Computed values

[ωB97M-V//ωB97X-D3(BJ)] bond scission in a free W(CO)5 molecule to form W(CO)4 and CO (remark: not checked against measurements): bond strength (BDE, 0 K) = 1.82 eV
[DFT (r2SCAN)] β-phase Ga2O3 (C2/m) doped on Ga sites to Sc/(Sc + Ga) = 1.67 at.% (6.3×10²⁰ Sc atoms/cm³), neutral dopant in a periodic supercell, site coordinated by 6 O, undoped r2SCAN lattice parameters, without SOC (remark: not checked against measurements): doped-to-undoped conduction band velocity ratio at the filling level for one electron per dopant, corrected for supercell band folding = 0.99, unfolded conduction-band spectral weight at the Fermi level expected for one electron per dopant = 98 %, scandium admixture in the conduction band at the level reached if each dopant gave one electron = 0.3 %, projected weight of the undoped conduction band on the atom to be replaced, at the level one electron per dopant would reach = 0.9 %
[scalar-relativistic MP2] isolated Si⁰–Cl⁰ atom pair, lowest-energy state found, zero impact parameter, as a function of c.m. collision energy (remark: not checked against measurements): minimum internuclear distance at a collision energy of 1 eV = 1.541 angstrom, minimum internuclear distance at a collision energy of 3 eV = 1.487 angstrom, minimum internuclear distance at a collision energy of 10 eV = 1.361 angstrom, minimum internuclear distance at a collision energy of 30 eV = 1.179 angstrom, minimum internuclear distance at a collision energy of 100 eV = 0.904 angstrom, minimum internuclear distance at a collision energy of 300 eV = 0.636 angstrom
[r²SCAN on r²SCAN+rVV10 geometries] hydroxyl-terminated wurtzite ZnO(0001) with bridging OH at a surface density of 5.6 nm⁻², surface O atom (bonded to H and 2 Zn; accepting an H bond from O; 0.1 Å above the adsorbate-free surface's top heavy atom) beside reacted EtOH (split into C2H5O (on Zn) and H (on O)), 0.92 nm⁻² coverage (remark: the slab has an unscreened polarization field; other products may be lower): ground-state q_Bader(O) = -1.28 e, Bader charge of O with the core hole (hole charge included) = -0.82 e
[r²SCAN+rVV10] bare InN(11-20), reaction Sc (adatom) + In (top layer) → Sc (top layer) + In (adatom) (an adatom's exchange into the top layer), cell cross-section 1.40 nm² parallel to the surface (remark: not checked against measurements): reaction energy = -3.49 eV
[ωB97M-V//ωB97X-D3(BJ)] dipolar dissociation (DD) channel e⁻ + NbO2 → O⁻ + [NbO]⁺ + e⁻ (gas phase) (remark: not checked against measurements; unsure, as CCSD(T) disagrees): thermodynamic threshold energy at 0 K = 11.88 eV
[rev-vdW-DF2] clean Ru(0001) surface, band of the C-C stretch of CH3 bonded to C (mixed with the skeletal bend at Ru bonded to C and 9 Ru; one mode per cell) at the reacting site before the step Et* + H* → C2H6 (earlier: C2H6 dissociates at a bond to H), cell covering 1.0 square nanometres (remark: not checked against measurements): IIR per cell (E ⊥ surface) = 0.7 km/mol
[DFT (r2SCAN)] W [Im-3m], in biaxial tension in (110), equal strains in the plane, free along its normal (remark: not checked against measurements; approximate; only a few wavevectors were tested): critical true stress σc (elastic instability occurs first) = 29.9 GPa, biaxial engineering strain at first instability = 9.6 %